Calculated properties

crystal  symmetry  theory  result
triclinic Sn(SCN)2  P-1  r²SCAN+rVV10  band-gap shift per unit pressure -69.7 meV/GPa; calculated change in band gap per unit volumetric strain 0.98 eV; calculated hydrostatic deformation potential of the lowest direct gap (dE/d ln V) 0.97 eV; bulk modulus 14.1 GPa
orthorhombic H2SeO3  P212121  r²SCAN+rVV10  band-gap shift per unit pressure -69.5 meV/GPa; calculated change in band gap per unit volumetric strain 1.52 eV; calculated hydrostatic deformation potential of the lowest direct gap (dE/d ln V) 1.29 eV; bulk modulus 21.9 GPa
monoclinic C6H4CuN2O10  C2/c  r²SCAN+rVV10  band-gap shift per unit pressure -49.5 meV/GPa; calculated change in band gap per unit volumetric strain 1.14 eV; calculated hydrostatic deformation potential of the lowest direct gap (dE/d ln V) 1.02 eV; bulk modulus 23.1 GPa
tetragonal Cu2RuO5  P4mm  r²SCAN+rVV10  band-gap shift per unit pressure -0.9 meV/GPa; calculated change in band gap per unit volumetric strain 0.01 eV; calculated hydrostatic deformation potential of the lowest direct gap (dE/d ln V) -0.03 eV; log-log slope of magnetic moment versus volume 0.03; bulk modulus 16.3 GPa
monoclinic Sc2Si9B36C  Cm  DFT-r2SCAN  band-gap shift per unit pressure -3.0 meV/GPa; calculated change in band gap per unit volumetric strain 0.52 eV; bulk modulus 173 GPa
cubic ZrRhAs  F-43m  DFT-r2SCAN  band-gap shift per unit pressure 13.3 meV/GPa; calculated change in band gap per unit volumetric strain -2.12 eV; calculated hydrostatic deformation potential of the lowest direct gap (dE/d ln V) -7.21 eV; bulk modulus 160 GPa
monoclinic CaLaTi2O6  P2  r²SCAN+U  band-gap shift per unit pressure -28.4 meV/GPa; calculated change in band gap per unit volumetric strain 5.00 eV; log-log slope of magnetic moment versus volume 0.39; bulk modulus 176 GPa
triclinic C17H14CoN2O4  P-1  r²SCAN+rVV10  band-gap shift per unit pressure 13.2 meV/GPa; calculated change in band gap per unit volumetric strain -0.25 eV; calculated hydrostatic deformation potential of the lowest direct gap (dE/d ln V) -0.25 eV; log-log slope of magnetic moment versus volume -0.02; bulk modulus 19.0 GPa
cubic Cs2NaInH6  Fm-3m  DFT-r2SCAN  band-gap shift per unit pressure 68.7 meV/GPa; calculated change in band gap per unit volumetric strain -1.62 eV; calculated hydrostatic deformation potential of the lowest direct gap (dE/d ln V) -2.29 eV; bulk modulus 23.5 GPa
monoclinic CaO2  C2/c  DFT-r2SCAN  band-gap shift per unit pressure 18.9 meV/GPa; calculated change in band gap per unit volumetric strain -1.95 eV; calculated hydrostatic deformation potential of the lowest direct gap (dE/d ln V) -1.64 eV; bulk modulus 103 GPa
TlYGeCl6  P312  r²SCAN+rVV10  band-gap shift per unit pressure -70.5 meV/GPa; calculated change in band gap per unit volumetric strain 1.17 eV; calculated hydrostatic deformation potential of the lowest direct gap (dE/d ln V) 1.01 eV; bulk modulus 16.5 GPa
monoclinic K2CdP2O7  C2/c  DFT-r2SCAN  band-gap shift per unit pressure 80.0 meV/GPa; calculated change in band gap per unit volumetric strain -4.75 eV; calculated hydrostatic deformation potential of the lowest direct gap (dE/d ln V) -4.75 eV; bulk modulus 59.4 GPa
Cs2Zn(N3)4  Pca21  DFT-r2SCAN  band-gap shift per unit pressure 15.2 meV/GPa; calculated change in band gap per unit volumetric strain -0.18 eV; calculated hydrostatic deformation potential of the lowest direct gap (dE/d ln V) -0.21 eV; bulk modulus 11.6 GPa
C4H16Ga2MnN4S4  C2/c  r²SCAN+rVV10  band-gap shift per unit pressure -75.1 meV/GPa; calculated change in band gap per unit volumetric strain 1.67 eV; calculated hydrostatic deformation potential of the lowest direct gap (dE/d ln V) 1.62 eV; log-log slope of magnetic moment versus volume 0.01; bulk modulus 22.3 GPa
orthorhombic Sr2MgSb2  Cmc21  r²SCAN+rVV10  band-gap shift per unit pressure -109 meV/GPa; calculated change in band gap per unit volumetric strain 3.58 eV; calculated hydrostatic deformation potential of the lowest direct gap (dE/d ln V) 3.24 eV; bulk modulus 32.8 GPa
triclinic AgZn3GaS5  P1  DFT-r2SCAN  band-gap shift per unit pressure 57.2 meV/GPa; calculated change in band gap per unit volumetric strain -4.23 eV; calculated hydrostatic deformation potential of the lowest direct gap (dE/d ln V) -4.23 eV; bulk modulus 73.8 GPa